First-principles data

Task: estimate the r2SCAN meta-GGA result for a Ca atom occupying a Pt lattice site in PtAl2 (Fm-3m, No. 225) (rich limits set by the pure elements or spontaneous vacancies, ignoring other compounds) (remark: not checked against measurements).
Answer: heat of solution of bulk calcium at the Pt-rich limit 3.85 eV and heat of solution of bulk calcium at the Al-rich limit 0.95 eV